First-principles data

Q: What does r2SCAN-D4//ωB97X-D3(BJ) give for the ligand redistribution SnCl2(g) + Si2H6(g) → SnHCl(g) + SiH3SiH2Cl(g) (remark: not checked against measurements; the saddle lies below the separated products)?
A: The activation enthalpy at 298 K (from separated reactants, singlet path) is 62.7 kJ/mol.